crystal & system & functional & remark & result \\
\hline
gas-phase reaction Al(CH3)3 + cyclo[OSiH2OSiH2] → Al(OSiH2OSiH2CH3)(CH3)2 & second reactant: a molecular model of a siloxane ring of two Si; surface modeled: silica & PW6B95-D3(BJ)//ωB97X-D3(BJ) & not checked against measurements & 298 K activation enthalpy for the singlet channel measured from the separated-reactant asymptote -62.4 kJ/mol \\
initially bare cubic TaN(100), after adsorbing 20.8 Cl per nm² & 0.77 nm² cell & r²SCAN+rVV10 & a rebuilt layer, which a real surface needn't reach; from a provisional projection; r2SCAN+rVV10's magnetism here may be an artefact; the slab may be too thin; the starting surface has a lower form & average ICOHP(Cl–Ta) (added Cl bound to 2 Ta, one or more of which sit over 0.6 Å above it) -3.58 eV; mean ICOBI per Cl–Ta bond for added Cl coordinated to 2 Ta and lying more than 0.6 Å below at least one of them 0.47 \\